DFT results

crystal, system, functional, remark, energy required to break the bond at T = 0 K [eV]
RhOF2 → RhF2 + O (gas phase), -, B2GP-PLYP-D3(BJ)//ωB97X-D3(BJ), not checked against measurements, 3.47
OsOF4 → OsOF3 + F (gas phase), -, ωB97M-V//ωB97X-D3(BJ), not checked against measurements, 3.65
the gas-phase dissociation AlH2Cl → AlH2 + Cl, -, ωB97M-V//ωB97X-D3(BJ), not checked against measurements, 5.21
C2H3Cl → CHClCH + H (gas phase), parent molecule: chloroethylene, ωB97M-V//ωB97X-D3(BJ), not checked against measurements, 4.78
SF5Br → SF5 + Br (gas phase), -, r2SCAN-D4//ωB97X-D3(BJ), not checked against measurements, 1.78
gas-phase dissociation Si(NMe2)(OMe)3 → Si(OMe)3 + NMe2, -, r2SCAN-D4//ωB97X-D3(BJ), not checked against measurements, 3.99
gas-phase dissociation Se(OH)(OiPr) → Se(OiPr) + OH, -, r2SCAN-D4//ωB97X-D3(BJ), not checked against measurements, 2.76
SiF2ClBr → SiF2Cl + Br (gas phase), -, PBE0-D3(BJ)//ωB97X-D3(BJ), not checked against measurements, 4.06